DFT results

r2SCAN meta-GGA run on hexagonal LiCuS in No. 194 finished: formation energy = -0.82 eV/atom
r2SCAN+rVV10 run on tetragonal Hf₂PdNi₃Al₂ in No. 115 finished: formation energy = -0.66 eV/atom
HSE06 hybrid DFT run on orthorhombic La₂IrNi₂ in No. 71 finished: formation energy = -0.46 eV/atom
HSE06 hybrid DFT run on orthorhombic LiAgSe in No. 67 finished: formation energy = -0.78 eV/atom
optB86b-vdW run on rhombohedral Ti₃Te₄ in No. 166 (remark: doubtful: it includes the strain energy of another functional's geometry) finished: formation energy = -0.52 eV/atom
DFT (PBEsol) run on tetragonal SrLaRu₂Ge₂ in No. 99 finished: formation energy = -0.58 eV/atom
PET-OMAD-S (machine-learned potential) run on Sr2SeTe in R-3m finished: formation energy = -1.90 eV/atom
r2SCAN meta-GGA run on cubic YTiIrZn in No. 216 finished: formation energy = -0.46 eV/atom
AM05 run on rhombohedral ordered Mg₀.₅Cd₀.₅Se in No. 160 (remark: doubtful: it includes the strain energy of another functional's geometry) finished: formation energy = -0.88 eV/atom
PET-OMat-S (machine-learned potential) run on rhombohedral In₇P₂As₂Sb₃ in No. 160 finished: formation energy = -0.14 eV/atom
r2SCAN meta-GGA run on tetragonal ordered GaP₀.₂₅As₀.₂₅Sb₀.₅ in No. 82 finished: formation energy = -0.34 eV/atom
DFT (PBEsol) run on tetragonal ScPtRhZn in No. 119 finished: formation energy = -0.87 eV/atom
MS2 run on rhombohedral NaSrSeCl in No. 160 finished: formation energy = -1.97 eV/atom
DFT (PBEsol) run on tetragonal TaVMoRu in No. 99 finished: formation energy = -0.26 eV/atom
DFT-LDA run on trigonal In₆P₃AsSb₂ in No. 156 finished: formation energy = -0.14 eV/atom
r2SCAN+rVV10 run on tetragonal WOF₄ in No. 79 finished: formation energy = -2.81 eV/atom [experiment: WOF4 (C2/m): formation enthalpy = -1407 kJ/mol (298 K)]
MACE-MPA-0 (machine-learned potential) run on cubic TaRh₂Al in No. 225 finished: formation energy = -0.71 eV/atom
HSE06 hybrid DFT run on wurtz-stannite AgCd₂GaSe₄ in No. 31 finished: formation energy = -0.67 eV/atom
optPBE-vdW run on Cd3HgZn2Te3Se3 in Cm finished: formation energy = -0.45 eV/atom
DFT-LDA run on rhombohedral Ag₂Zn₃Al₃ in No. 155 finished: formation energy = -0.05 eV/atom
rVV10 run on tetragonal Fe₃CoS₄ in No. 121 finished: formation energy = -0.57 eV/atom
r2SCAN meta-GGA run on RbNaTe in P4/nmm finished: formation energy = -1.22 eV/atom
DFT (PBEsol) run on AgZn2AlO4 in I-42m finished: formation energy = -1.63 eV/atom
MS0 run on tetragonal Ca₃BN₃ in No. 123 finished: formation energy = -1.14 eV/atom